DFT results

crystal; system; functional; remark; d_min(In–Se) for In with CN = 4 [angstrom]; max d(In-Se) for CN(In) = 4 [angstrom]; d_min(In–Se) for In with CN = 6 [angstrom]; max d(In-Se) for CN(In) = 6 [angstrom]
α-In2Se3 monolayer; at -2% biaxial strain, uniform polarization reversal at fixed lattice, at the transition state; r2SCAN+rVV10; not checked against measurements; 2.52; 2.64; 2.62; 3.04